Calculations on Sr2CoWO6 in C2/m with r²SCAN+U yield a formation energy of -2.63 eV/atom.
Calculations on Er2SnC in P63/mmc with DFT-r2SCAN yield a formation energy of -0.72 eV/atom.
With r²SCAN0, we obtain for Ba3Lu4O9 in R3 a formation energy of -3.51 eV/atom.
With r²SCAN+U, we obtain for LaMo2O6 in P21 a formation energy of -2.53 eV/atom.